HSE06-D3(BJ)//r2SCAN+rVV10 run on InN(0001) with H background coverage around the reaction site, reaction Ga(CH3)3(g) + NH2* → NH(Ga(CH3)2)* + CH4(g) (exchange with a surface group; the two bonds swap partners) at a surface In atom, θ(H) = 3/4, H adsorbed on a neighbouring In atom, in-plane cell area 1.30 nm² (remark: not checked against measurements; other bonds change too; the surface rearranged as it relaxed) finished: reaction energy from separated reactants to separated products = -0.84 eV, E(adsorbed products) − E(separated reactants), before desorption = -0.99 eV, E_des of the gaseous product = 0.15 eV
r2SCAN+rVV10 run on amorphous-phase InGaZnO4, reaction Ga-O + H2O → Ga-OH + H-O of one molecule with one Ga-O bond, at a representative 1.84 Å Ga–O bond, with the attacked Ga coordinated by 4 O, and the leaving O by 2 Ga and 1 Zn at 115° and 122° to that bond (remark: this method missed its lab check on reaction energies; a learned potential made the glass; other bonds change too; the search is unsure in glasses with a metal; the attacked bond doesn't fully break) finished: E(product) − E(empty glass) − E(free molecule) = 0.78 eV
r2SCAN+rVV10//rev-vdW-DF2 run on Zr(CH3CH(CH2)CH3)Cl3(ads) → ZrCl3(ads) + CH3CH(CH2)CH3(ads) on D0₂₃ ZrAl3(110) (Al-terminated) (remark: this method puts whole depositions too far uphill) finished: surface reaction energy ΔE, each adsorbate in its own cell = 0.50 eV
RPBE//rev-vdW-DF2 run on MoO(OH)Cl2* dissociating to MoOCl2* + OH* on Mo/Si-terminated tetragonal MoSi2 (110) (remark: this method puts whole depositions too far uphill) finished: surface reaction energy ΔE, each adsorbate in its own cell = 0.19 eV
optB88-vdW//rev-vdW-DF2 run on CH3CH2I(ads) → CH3CHI(ads) + H(ads) on Rh(111) at a CH2CHCH2 precoverage of 3.0 nm⁻², slab cell with a surface area of 1.01 nm² (remark: not checked against measurements; the layer rearranges into a higher form than its reference, and a lower one may exist; an adsorbed state may be short-lived) finished: surface reaction energy ΔE, each adsorbate in its own cell = 0.48 eV
HSE06-D3(BJ)//r2SCAN+rVV10 run on bare β-Si3N4(0001), reaction SiH2(NEt2)2 → SiH2(NEt2)* + NEt2* (dissociative adsorption), 1.50 nm² cell (remark: not checked against measurements) finished: ΔE from the isolated reactants to the product at the lowest-energy site found = -4.99 eV
RPBE//rev-vdW-DF2 run on HCOOH* → COOH* + H* on acac-precovered Mo(321) (1.8 acac/nm²), 1.67 nm² cell, acac: acetylacetonate (remark: not checked against measurements; the layer has a lower arrangement that the search missed) finished: surface reaction energy ΔE, each adsorbate in its own cell = -0.23 eV
rev-vdW-DF2 run on the reaction Al(CH3CH(CH2)CH3)2(iPr-amd)* → Al(CH3CH(CH2)CH3)(iPr-amd)* + CH3CH(CH2)CH3* on Al-terminated Ni2Al3(10-11), iPr-amd: N,N'-diisopropylacetamidinate (remark: this method puts whole depositions too far uphill) finished: surface reaction energy ΔE, each adsorbate in its own cell = -1.26 eV